DFT results

## RbKZrO3 [No. 15]
r2SCAN meta-GGA results
nearest neighbours (Zr–O): 1.93 Å
nearest neighbours (K–O): 2.60 Å
nearest neighbours (Rb–O): 3.00 Å

## FeSb3(PO4)4 [No. 6]
r2SCAN+U results
nearest neighbours (P–O): 1.51 Å
nearest neighbours (Fe–O): 1.86 Å
nearest neighbours (Sb–O): 1.95 Å

## Zr2CuAuIn2 [No. 6]
r2SCAN meta-GGA results
nearest neighbours (Cu–In): 2.66 Å
nearest neighbours (Zr–Cu): 2.67 Å
nearest neighbours (Au–In): 2.76 Å
nearest neighbours (Zr–Au): 2.76 Å

## CsK2InAs2 [No. 72]
r2SCAN+rVV10 results
nearest neighbours (In–As): 2.73 Å
nearest neighbours (K–As): 3.29 Å
nearest neighbours (Cs–Cs): 3.56 Å

## Y5Sn2Ge2 [Cmce]
r2SCAN meta-GGA results
nearest neighbours (Y–Ge): 2.95 Å
nearest neighbours (Y–Sn): 3.11 Å

## NiPd6Ag [P4/mmm]
r2SCAN meta-GGA results
nearest neighbours (Ni–Pd): 2.68 Å
nearest neighbours (Pd–Pd): 2.68 Å
nearest neighbours (Pd–Ag): 2.77 Å

## LaMnGa3 [No. 221]
r2SCAN meta-GGA results
nearest neighbours (Mn–Ga): 2.34 Å
nearest neighbours (La–Ga): 3.30 Å

## Rb2Au3Sn2 [P21/c]
r2SCAN meta-GGA results
nearest neighbours (Au–Sn): 2.64 Å
nearest neighbours (Rb–Au): 3.46 Å

## SrMgPd2Ga4 [No. 166]
r2SCAN meta-GGA results
nearest neighbours (Pd–Ga): 2.50 Å
nearest neighbours (Mg–Ga): 2.79 Å
nearest neighbours (Sr–Ga): 3.25 Å

## LiHAt [No. 12]
r2SCAN+rVV10 results
nearest neighbours (H–H): 0.74 Å
nearest neighbours (Li–At): 2.85 Å

## Zr8Co3Cu [No. 21]
r2SCAN meta-GGA results
nearest neighbours (Zr–Co): 2.67 Å
nearest neighbours (Co–Cu): 2.73 Å
nearest neighbours (Zr–Cu): 2.75 Å

## Y2MgAg4Al3 [No. 115]
r2SCAN meta-GGA results
nearest neighbours (Ag–Al): 2.49 Å
nearest neighbours (Mg–Ag): 2.67 Å
nearest neighbours (Y–Al): 3.27 Å

## Sr2Ca4Sb3F2 [I4/mmm]
r2SCAN+rVV10 results
nearest neighbours (Ca–F): 2.43 Å
nearest neighbours (Sr–F): 2.65 Å
nearest neighbours (Ca–Sb): 3.14 Å

## VCrPd14 [No. 123]
r2SCAN meta-GGA results
nearest neighbours (Pd–Pd): 2.71 Å
nearest neighbours (V–Pd): 2.71 Å
nearest neighbours (Cr–Pd): 2.72 Å

## Sc8ZnGa2 [No. 12]
r2SCAN meta-GGA results
nearest neighbours (Sc–Zn): 2.75 Å
nearest neighbours (Sc–Ga): 2.78 Å

## HfSnCl6 [No. 163]
r2SCAN+rVV10 results
nearest neighbours (Hf–Cl): 2.46 Å
nearest neighbours (Sn–Cl): 2.81 Å